DFT results

compound  symmetry  measured  functional  remark  result
bcc Rb  -  C11 = 2.96 GPa (cubic, single crystal, 170 K), C12 = 2.5 GPa (bcc, 298 K), C44 = 1.7 GPa (bcc, 298 K)  DFT (PBE)  from a calculation that gave no moduli  elastic constant C11 3.1 GPa; elastic constant C12 2.6 GPa; elastic constant C13 2.6 GPa; elastic constant C33 3.1 GPa; elastic constant C44 2.0 GPa; elastic constant C66 2.0 GPa
alpha-GeTe  R3m  -  B3LYP  it relaxed far from the starting structure; from a calculation that gave no moduli  elastic constant C11 29.0 GPa; elastic constant C12 6.1 GPa; elastic constant C13 0.1 GPa; elastic constant C33 0.1 GPa; elastic constant C44 0.1 GPa; elastic constant C66 11.5 GPa
bcc Cs  -  C11 = 2.47 GPa (bcc, single crystal, 78 K), C12 = 2.06 GPa (cubic, single crystal, 78 K)  revTPSS  from a calculation that gave no moduli  elastic constant C11 2.0 GPa; elastic constant C12 1.7 GPa; elastic constant C13 1.7 GPa; elastic constant C33 2.0 GPa